| Compound | Space group | Case | Method | Remark | Result |
|---|---|---|---|---|---|
| Ta₂Co | I4/mcm | - | r2SCAN | - | DOS near E_F (about ±0.2 eV) 0.833 states/eV per atom |
| Ti₃Ga₅ | Pmmm | - | PBEsol | - | DOS near E_F (about ±0.2 eV) 0.513 states/eV per atom |
| Zr₄AgGa | I422 | - | HISS | - | DOS near E_F (about ±0.2 eV) 0.710 states/eV per atom |
| CoPd₅ | P6̄2m | under biaxial strain of +0.75% in the (101̄0) plane | LDA | - | DOS near E_F (about ±0.2 eV) 1.475 states/eV per atom; spin polarization around the Fermi energy -67.32 %; maximum atom-resolved spin moment 2.105 Bohr magnetons |
| SrCd₂Ga₂ | I4/mmm | - | PBEsol | - | DOS near E_F (about ±0.2 eV) 0.364 states/eV per atom; direction-averaged ω_p 5.634 eV; ab-plane unscreened plasma frequency 5.071 eV; c-axis unscreened plasma energy 6.617 eV; orientationally averaged ρλ figure of merit 14.70 10⁻¹⁶ Ω m²; resistivity–mean free path product in the basal plane 17.36 10⁻¹⁶ Ω m² |
| In₄PSb₃ | R3m | biaxially strained by -4.5% in the (0001) plane, cell otherwise fixed | r2SCAN | - | DOS near E_F (about ±0.2 eV) 0.029 states/eV per atom; total energy per atom referenced to zero strain 52.67 meV/atom; mean in-plane stress (negative in compression) -6.317 GPa |
| SrPdCuGe₂ | I4̄m2 | at 4 gigapascals | PBEsol | - | DOS near E_F (about ±0.2 eV) 0.469 states/eV per atom |
| Ti₃N | R3̄c | - | mBEEF | - | DOS near E_F (about ±0.2 eV) 0.729 states/eV per atom |
| Hf₂WTiSi₄ | Pmm2 | lattice parameters set to Nb₂WTiSi₄ values | HSE06 | - | DOS near E_F (about ±0.2 eV) 0.467 states/eV per atom |
| VSe | P6₃/mmc | biaxially strained by -2.4% in the (0001) plane, cell otherwise fixed | TPSS | not the ground state | DOS near E_F (about ±0.2 eV) 0.706 states/eV per atom; average v_F 2.666 10⁵ m/s; spin polarization around the Fermi energy 44.40 %; maximum atom-resolved spin moment 2.280 Bohr magnetons |
| TiMn2Ga | Fm-3m | -2.4% biaxial strain in the (001) plane | MGGAC | doubtful | DOS near E_F (about ±0.2 eV) 0.711 states/eV per atom; average v_F 4.089 10⁵ m/s; spin polarization around the Fermi energy -29.78 %; maximum atom-resolved spin moment 3.322 Bohr magnetons |
| WAl | P4/nmm | lattice parameters set to WSi values | r2SCAN-L | - | DOS near E_F (about ±0.2 eV) 0.468 states/eV per atom; average v_F 4.345 10⁵ m/s |
| L12 Pt3Pb | Pm-3m | - | r2SCAN+SOC | - | DOS near E_F (about ±0.2 eV) 0.323 states/eV per atom |
| Ti₃W₅ | Pmm2 | - | PBEsol | - | DOS near E_F (about ±0.2 eV) 1.099 states/eV per atom; arithmetic mean of the Voigt and Reuss shear moduli 37.32 GPa; E_VRH 106.3 GPa; ν_H 0.424; longitudinal wave velocity of the polycrystalline aggregate 4.516 km/s; shear sound speed (polycrystalline) 1.640 km/s |
| Ti3Au | Cmcm | - | r2SCAN+SOC | - | DOS near E_F (about ±0.2 eV) 0.883 states/eV per atom |
| RhMn | R3̄m | - | PBEsol | not the ground state; doubtful | DOS near E_F (about ±0.2 eV) 1.195 states/eV per atom; average v_F 3.644 10⁵ m/s |